Simulation summary

unpassivated RuAl(110) surface, etch step CCl4(g) → CCl3 (on 1 Ru) + Cl (on 1 Ru), where the CCl3 is held only through its Cl, with no bond from its C to the surface (CCl4 breaking its C-Cl bond), 1.00 nm² cell by r²SCAN+rVV10 (remark: not checked against measurements; its electronic state is in doubt; r2SCAN+rVV10's magnetism here may be an artefact) -> relative energy of the most energetically favourable product found for the same dissociation (separated reactants taken as zero, bonding possibly unlike that in the equation) -3.01 eV
clean ZnS(110) in the B3 (zinc-blende) structure, etch step *ZnCl + HCl(g) → *ZnCl-Cl + H (on 1 S) (HCl splitting its H-Cl bond; once the site has reacted with 1 HCl), 1.22 nm² cell by HSE06-D3(BJ)//r²SCAN+rVV10 (remark: not checked against measurements; other bonds change too) -> relative energy of the most energetically favourable product found for the same dissociation (separated reactants taken as zero, bonding possibly unlike that in the equation) -0.42 eV